PET-OMat-S (machine-learned potential) gives Ca2Ni4AgP3 in P-4m2 an E_form of -0.63 eV atom⁻¹. DFT-PBEsol predicts that Cs2InH4F in P4/mmm has an elastic tensor component C13 of 10.64 GPa, an elastic tensor component C33 of 69.93 GPa, an elastic tensor component C44 of 9.39 GPa, a median ħω of optical transitions of 7.129 eV, a Poisson's ratio (Voigt–Reuss–Hill average) of 0.259 and a polycrystalline P-wave velocity of 2.852 km/s. DFT-PBEsol predicts that MgCu2SiTe3S in Pc has a threshold energy for strong absorption (10 per micrometer) of 1.942 eV, a 589 nm reflectivity of 35.63 %, a refractive index at a wavelength of 589 nm of 3.823, an imaginary part of the refractive index at 589 nm of 0.705, a refractive index at a wavelength of 193 nm of 1.656 and an imaginary part of the refractive index at 193 nm of 2.162. DFT-PBEsol predicts that Fe5RhPt2 in I4/mmm has a length of lattice vector a of 5.282 Å, a unit-cell parameter c of 7.308 Å, a ρ_calc of 12.58 g cm⁻³ and a mean distance to the closest neighbouring atom of 2.612 Å. MACE-MPA-0 (machine-learned potential) predicts that Sr2AuSn in Amm2 (remark: doubtful: it relaxed to a cell whose proportions differ from the given one's by over 8%) has a frequency of the lowest Γ-point optical mode (negative values denote imaginary frequencies) of 52.98 cm^-1. r2SCAN+SOC gives C4H7BrAtNS2 in Cc a conduction-band effective mass of 3.47 m0. PBEsol+D3(BJ) predicts that Li12As2BiP in Imm2 (remark: doubtful: the gap is so narrow that the bands may be inverted) has a conduction-band effective mass of 0.28 m0. DFT-r2SCAN gives Co7Ag in Fm-3m (on the lattice of Rh7Ag) a mean distance to the closest neighbouring atom of 2.712 Å and an average distance from the Co site to its 12 nearest neighbors of 2.712 Å.